Relaxed structures from a DFT study of In on Hf's site near the interface of amorphous HfO2 on amorphous InGa3Zn2O8

They can include metastable forms and reference structures, such as a clean host or a free molecule. Learned potentials proposed many of the starting structures, and made any amorphous part.

A periodic cell (Ga60Hf79In21O320Zn40, charge -1), relaxed in HSE06:
520
Lattice="11 11 0 -11 11 0 0 0 25.96" pbc="T T T"
O -4.751 8.404 0.018
O 6.246 8.406 0.017
Ga 0.857 4.854 0.161
Ga 0.855 15.846 0.164
O 0.636 1.349 0.401
O 0.637 12.345 0.402
Ga -9.21 9.366 0.561
Ga 1.792 9.372 0.564
O 4.498 5.755 0.736
O -6.724 10.991 0.666
O 4.289 10.991 0.667
O 4.498 16.752 0.737
O 0.469 19.102 0.847
O -0.732 5.854 0.931
O 0.455 8.122 0.855
O -7.577 8.461 0.91
O 3.422 8.463 0.909
O -0.738 16.845 0.933
Zn -6.24 12.892 0.992
Zn 4.765 12.893 0.993
In -1.245 2.444 1.11
In -1.245 13.438 1.108
O -3.287 9.966 1.292
O 7.709 9.968 1.29
O 1.814 5.52 1.647
O 1.814 16.515 1.649
O -3.827 5.852 1.703
Zn -3.707 11.851 1.687
Zn 7.293 11.853 1.689
O -3.826 16.851 1.7
Zn -3.937 7.971 1.78
Zn 7.067 7.967 1.775
In -1.218 9.797 1.824
In 9.778 9.805 1.824
O -9.962 10.376 1.953
O 1.048 10.381 1.959
Ga -6.513 9.774 2.091
Ga 4.495 9.776 2.092
Ga -9.597 12.293 2.148
Ga 1.406 12.294 2.149
O -4.786 13.618 2.139
O 6.218 13.623 2.141
Zn -5.304 15.578 2.075
Zn 5.695 15.58 2.074
O -7.85 13.031 2.191
O 3.154 13.031 2.191
Ga 0.501 6.777 2.252
Ga 0.499 17.773 2.253
O -1.997 18.785 2.345
O 0.589 3.029 2.403
In 3.458 6.767 2.447
O -2.005 7.779 2.354
O 0.592 14.03 2.401
In 3.455 17.766 2.449
Ga -2.116 5.625 2.534
O -1.648 11.851 2.469
O 9.346 11.857 2.474
O -2.1 14.726 2.55
Ga -2.114 16.614 2.527
O -2.094 3.736 2.554
Zn 2.605 3.85 2.696
Zn 2.61 14.85 2.696
O -5.793 8.079 2.86
O 5.211 8.081 2.857
O -5.233 11.048 2.971
O 5.773 11.054 2.979
O 1.715 7.849 3.133
O 1.712 18.846 3.138
O 4.214 4.913 3.365
O 4.217 15.914 3.367
O -0.413 5.8 3.538
O -7.665 10.167 3.476
O 3.344 10.167 3.479
O -0.414 16.795 3.538
Zn -3.454 13.869 3.616
Zn 7.549 13.881 3.614
Ga -9.498 9.652 3.728
Ga 1.511 9.653 3.729
Zn -6.956 12.008 3.71
Zn 4.048 12.01 3.711
Ga 0.146 4.075 3.889
Ga 0.154 15.073 3.889
O -0.712 9.634 3.969
O -0.711 20.637 3.97
O -9.834 11.753 4.085
O 1.169 11.756 4.087
O -2.816 6.048 4.301
O -2.82 17.053 4.288
In -1.961 7.959 4.497
Ga -4.261 10.647 4.454
Ga 6.743 10.652 4.463
In -0.918 11.784 4.499
In 10.082 11.786 4.503
In -1.962 18.959 4.489
O 1.881 4.293 4.559
O 1.888 15.288 4.563
Ga -5.567 7.874 4.71
Ga 5.433 7.88 4.709
O -3.916 8.883 4.676
O 7.086 8.886 4.677
O 3.471 6.907 4.874
O -2.985 11.964 4.924
O 8.023 11.958 4.943
O 3.469 17.904 4.878
O -0.757 2.959 5.036
O -0.753 13.96 5.033
O -4.41 14.576 5.08
O 6.6 14.569 5.09
Ga 3.447 5.063 5.153
Ga 3.455 16.059 5.157
O -7.328 12.964 5.279
O 3.68 12.962 5.282
Ga -3.787 16.197 5.545
Ga -3.784 5.192 5.558
O 1.608 9.294 5.58
O 1.604 20.297 5.58
O -5.106 6.436 5.715
O 5.896 6.444 5.714
O -5.147 11.24 5.952
O 5.864 11.238 5.967
In -9.101 12.242 6.025
In 1.9 12.249 6.023
Ga 2.761 8.025 6.125
Ga 2.759 19.03 6.123
Zn -5.946 13.916 6.165
Zn 5.066 13.906 6.171
O -6.43 8.693 6.331
O 4.57 8.695 6.331
O -1.266 7.892 6.445
O -1.272 18.899 6.442
O -0.196 11.316 6.547
O -0.2 0.32 6.557
Zn 0.019 9.308 6.694
Ga -3.571 12.106 6.746
Zn 0.012 20.315 6.691
Ga -0.556 3.394 6.804
O 4.058 4.54 6.826
Ga 7.442 12.095 6.764
Ga -0.561 14.405 6.8
O 4.07 15.533 6.828
Ga -6.26 10.379 7.103
Ga 4.741 10.377 7.107
O 1.042 2.627 7.325
O -0.453 5.14 7.277
O -3.047 5.177 7.27
O 1.035 13.629 7.322
O -3.047 16.189 7.253
O -0.455 16.15 7.28
Zn -5.339 7.234 7.415
Zn 5.66 7.232 7.416
O -7.975 11 7.382
O 3.029 11.005 7.381
O -1.929 13.332 7.546
O -1.913 2.323 7.575
Ga -1.877 6.609 7.616
O -4.692 13.324 7.557
O 6.32 13.318 7.571
Ga -1.878 17.616 7.614
O 2.053 7.415 7.701
O -2.702 10.76 7.747
O 2.05 18.432 7.704
O 8.306 10.759 7.781
O -3.588 7.644 8.202
O 7.41 7.648 8.218
Ga 9.911 11.645 8.197
Ga -1.107 11.661 8.16
Zn 0.929 5.888 8.273
Zn 0.924 16.904 8.273
O 0.439 9.773 8.65
O -5.21 10.397 8.586
O 5.784 10.394 8.598
In -3.312 3.604 8.682
In -3.326 14.62 8.668
O 0.415 20.807 8.661
Ga 4.199 4.677 8.764
Ga -3.546 9.411 8.828
Ga 7.449 9.412 8.848
Ga 4.211 15.672 8.764
O -6.453 6.66 8.886
O 4.543 6.675 8.888
Ga -8.793 10.345 8.905
Ga 2.21 10.34 8.898
Zn 1.78 2.662 9.029
Zn 1.781 13.652 9.022
O 3.773 13.882 9.148
O -0.789 6.876 9.203
Zn -5.52 12.546 9.183
Zn 5.464 12.55 9.186
O -7.232 13.882 9.151
O -0.791 17.907 9.202
Ga 2.852 7.394 9.442
Ga 2.856 18.397 9.44
O 6.014 15.641 9.547
O -5.005 15.656 9.523
O 2.378 5.459 9.591
O -7.537 9.181 9.576
O 3.462 9.18 9.581
O 2.375 16.47 9.584
Ga -0.265 8.677 10.001
O -9.05 11.783 9.972
O 1.957 11.777 9.968
O -1.08 11.979 9.977
O 9.907 11.992 10.027
Ga -0.271 19.695 10.014
O -2.042 9.294 10.074
O 8.95 9.328 10.117
O -3.827 13.082 10.081
O 7.174 13.06 10.098
In -4.676 6.638 10.195
In 6.327 6.636 10.19
O -2.133 4.155 10.443
O -2.146 15.201 10.382
O -4.578 8.818 10.451
O 6.428 8.829 10.471
O 1.349 7.815 10.601
O 1.349 18.831 10.599
Ga -1.441 5.861 10.676
Ga -6.123 9.881 10.675
Ga 4.871 9.886 10.672
O -6.185 11.696 10.748
Ga -1.435 16.872 10.67
O 1.126 3.156 10.767
O 4.813 11.704 10.76
O 1.158 14.152 10.768
Ga 8.313 11.941 11.008
Ga -2.665 11.975 10.983
Zn -10.514 11.45 11.139
Zn 0.468 11.425 11.101
O -2.847 6.857 11.153
In -7.676 12.999 11.207
In 3.302 13.001 11.218
O -2.844 17.869 11.157
Ga 1.85 4.816 11.407
Ga 1.859 15.827 11.387
Ga -3.041 8.831 11.644
Zn -3.679 14.499 11.591
Zn 7.265 14.481 11.58
O 3.535 4.017 11.704
O -0.025 5.325 11.698
Ga 7.956 8.809 11.669
O 3.538 15.025 11.693
O -0.014 16.318 11.682
O 0.083 9.584 11.832
O 0.092 20.598 11.841
O -5.9 6.664 11.876
O 5.109 6.654 11.876
In -0.697 3.143 12.052
O -3.282 10.688 12.109
In -0.65 14.144 12.081
O 7.692 10.69 12.197
O -6.474 9.368 12.384
O 4.544 9.363 12.383
O -2.509 13.149 12.419
Ga 4.749 5.037 12.534
Ga 1.139 8.039 12.492
O 8.386 13.099 12.498
Ga 4.734 16.051 12.536
Ga 1.148 19.033 12.49
O 0.007 1.284 12.829
O 2.107 6.314 12.82
O 0.062 12.26 12.8
O 2.115 17.307 12.813
O -8.171 11.954 12.924
O 2.893 11.963 12.957
O -4.756 15.097 12.984
O 6.225 15.099 12.988
Zn 5.713 8.045 13.188
Zn -5.295 8.062 13.193
O -3.397 8.259 13.329
O 1.27 3.713 13.355
O -0.396 7.412 13.419
O 7.618 8.246 13.359
Zn -0.64 10.434 13.445
O 1.252 14.682 13.377
O -0.392 18.408 13.399
Zn 10.387 10.405 13.463
Zn -7.523 10.226 13.636
Zn 3.481 10.211 13.629
O -1.295 4.203 13.814
O -1.307 15.255 13.808
Hf 0.251 5.524 13.878
Hf 0.264 16.521 13.877
O 2.126 8.609 14.046
O 2.121 19.606 14.049
Hf 1.59 1.939 14.117
In -3.624 11.754 14.06
Hf 7.422 11.799 14.085
Hf 1.587 12.887 14.134
O 4.309 5.228 14.376
O 4.291 16.226 14.374
Zn -2.06 7.555 14.512
Zn -2.063 18.462 14.528
Hf 3.191 6.916 14.706
O -2.014 10.638 14.745
O 8.921 10.677 14.723
O -5.305 13.004 14.72
O 5.749 13.013 14.726
Hf 3.187 17.922 14.712
O -6.066 7.9 14.971
O 4.934 7.928 14.964
O 0.583 10.81 15.04
O -10.5 10.748 15.066
Hf -5.263 14.982 15.053
Hf 5.718 15 15.059
O -4.995 10.555 15.333
O 6.137 10.607 15.272
O 8.489 13.13 15.331
O 1.667 5.681 15.364
O -2.45 13.196 15.389
O 1.673 16.679 15.373
O -7.761 10.604 15.522
O 3.318 10.567 15.53
O 3.071 13.441 15.512
O -7.963 13.46 15.514
O -3.691 5.04 15.608
O -0.914 5.939 15.624
O -3.691 16.055 15.62
O -0.901 16.968 15.62
O 0.434 2.145 15.78
Hf -1.878 4.094 15.807
O 0.462 13.158 15.805
Hf -1.878 15.096 15.807
O -3.035 7.887 16.147
Hf 1.578 9.459 16.145
Hf -1.062 11.849 16.092
Hf 9.941 11.833 16.106
Hf -6.391 11.952 16.12
Hf 4.614 11.971 16.121
Hf -9.427 9.449 16.162
O -3.033 18.896 16.153
Hf -4.835 8.844 16.439
Hf 6.172 8.847 16.427
O 2.721 7.676 16.594
O 2.717 18.681 16.603
O 0.008 8.102 16.705
O -0.001 19.103 16.738
O -5.589 14.938 17.049
O 5.408 14.938 17.05
O -0.044 4.096 17.052
Hf 0.677 6.189 17.073
O -0.044 15.106 17.058
Hf 0.672 17.186 17.078
Hf 1.83 2.97 17.163
Hf 1.842 13.977 17.162
O -0.895 10.374 17.503
O 10.088 10.375 17.509
O -5.526 7.158 17.568
O 5.489 7.175 17.557
O -5.063 12.191 17.636
O 5.958 12.196 17.621
O -2.555 4.267 17.725
Hf -1.862 8.491 17.731
O -2.551 15.274 17.74
Hf -4.158 5.604 17.816
Hf -4.156 16.594 17.81
Hf -1.866 19.478 17.752
O -1.474 1.828 17.883
O -6.066 9.685 17.948
O -3.518 9.669 17.916
O 4.942 9.7 17.917
O 7.482 9.672 17.911
O -8.857 10.086 17.906
O 2.156 10.084 17.893
O -1.462 12.816 17.913
O -7.516 12.864 17.909
O 3.507 12.855 17.893
O 2.169 4.818 18.011
O 2.172 15.823 18.018
Hf -7.317 8.06 18.444
Hf 3.689 8.068 18.43
O 1.038 1.765 18.582
O 1.073 12.782 18.591
O -2.759 6.836 18.679
O -2.764 17.832 18.691
Hf -5.731 13.82 18.809
Hf 5.278 13.819 18.811
Hf -0.942 3.639 18.9
O -0.244 5.752 18.91
Hf -0.942 14.629 18.902
O -0.243 16.752 18.921
O 1.663 7.504 18.989
O 1.661 18.505 19.003
Hf -4.607 10.914 19.215
Hf 6.406 10.918 19.213
Hf -0.936 11.402 19.256
Hf 10.074 11.418 19.251
Hf -8.335 11.486 19.325
Hf 2.674 11.486 19.316
O -4.913 15.735 19.442
O 6.09 15.736 19.441
O -0.865 8.422 19.542
O -0.869 19.417 19.558
O 3.834 6.429 19.662
O 3.831 17.426 19.676
O -4.098 13.081 19.815
O 6.914 13.082 19.81
Hf 1.777 5.613 19.915
Hf 1.773 16.612 19.923
O -6.383 11.921 20.003
O 4.63 11.921 19.991
O -7.746 9.404 20.103
O 3.269 9.402 20.09
O -2.652 10.792 20.116
O 8.361 10.795 20.115
O -10.231 10.773 20.187
O 0.779 10.77 20.177
O 0.73 3.891 20.328
O -2.133 4.52 20.28
O 0.732 14.89 20.336
O -2.127 15.507 20.295
Hf -1.544 6.502 20.438
O -6.819 14.432 20.439
O 4.189 14.428 20.441
Hf -1.544 17.491 20.447
O -1.134 2.074 20.456
Hf 0.966 8.759 20.501
O -1.121 13.058 20.467
Hf 0.961 19.759 20.515
O -4.872 9.736 20.933
O 6.138 9.736 20.922
O -8.641 12.588 21.144
O 2.375 12.575 21.144
Hf 4.73 5.316 21.177
Hf 4.728 16.314 21.185
O 0.404 6.787 21.268
O -2.95 7.681 21.325
Hf -3.422 14.268 21.278
Hf 7.589 14.269 21.278
O 0.401 17.782 21.28
O -2.943 18.68 21.332
Hf 0.558 2.278 21.525
Hf 0.573 13.268 21.518
O 2.653 5.595 21.743
Hf -2.916 9.625 21.799
Hf 8.096 9.624 21.8
O 2.651 16.587 21.752
Hf -6.636 9.044 21.871
Hf 4.373 9.045 21.865
O -0.748 9.464 21.928
O -0.739 20.463 21.939
O -4.375 4.911 21.99
O -5.724 7.176 22.014
O 5.277 7.178 22.008
Hf -6.795 12.999 21.997
Hf 4.215 12.996 22
O -4.378 15.913 21.991
O 2.277 8.438 22.14
O 2.274 19.432 22.152
O -1.879 5.726 22.5
O -6.768 10.959 22.536
O 4.25 10.959 22.535
O -4.789 13.152 22.519
O 6.224 13.151 22.516
O -1.883 16.723 22.515
O -2.305 2.801 22.916
Hf -3.782 6.683 22.949
O -2.316 13.792 22.916
O -6.776 14.965 22.9
O 4.23 14.961 22.904
Hf -3.783 17.686 22.953
O 0.48 3.456 23.127
Hf 1.626 6.77 23.065
O 0.483 14.443 23.125
Hf 1.623 17.763 23.073
O 0.417 0.931 23.241
O 0.423 11.922 23.239
O -3.864 8.724 23.464
O 7.128 8.732 23.456
O -2.349 10.744 23.483
O 8.66 10.741 23.488
Hf -0.357 10.145 23.727
Hf -0.346 21.145 23.739
Hf -1.329 4.347 23.833
Hf -1.325 15.328 23.827
O 0.342 8.214 23.977
O -6.751 8.921 24.022
O 4.249 8.92 24.017
O -7.837 12.706 24.029
O 3.17 12.703 24.026
O 0.337 19.206 23.98
O 3.084 6.356 24.409
Hf -3.907 13.225 24.41
Hf 7.099 13.225 24.411
O 3.086 17.352 24.414
O 0.293 5.793 24.494
O -5.228 5.971 24.47
O 5.769 5.972 24.469
O 0.289 16.784 24.499
Hf -7.078 10.859 24.566
Hf 3.931 10.857 24.566
Hf 1.268 2.168 24.673
O -4.92 11.322 24.713
O 6.089 11.323 24.713
Hf 1.273 13.157 24.673
Hf 4.13 4.487 24.773
O -2.574 6.702 24.75
Hf 4.13 15.484 24.777
O -2.59 17.728 24.76
O -2.985 3.986 24.989
O -9.082 10.309 24.971
O 1.932 10.317 24.978
O -2.982 14.986 24.989
Hf -3.516 9.932 25.127
Hf 7.487 9.929 25.125
Hf -0.819 7.362 25.384
Hf -6.391 7.456 25.36
Hf 4.607 7.458 25.361
O -5.587 14.022 25.411
O 5.416 14.019 25.411
Hf -0.822 18.357 25.388
O -0.337 3.498 25.525
O 2.318 3.823 25.462
O -1.41 9.423 25.485
O -0.336 14.489 25.523
O 2.319 14.816 25.463
O -1.402 20.426 25.495
Zn -3.784 5.522 25.796
Zn -3.783 16.522 25.792
O -2.783 12.357 25.897
O 8.221 12.364 25.901
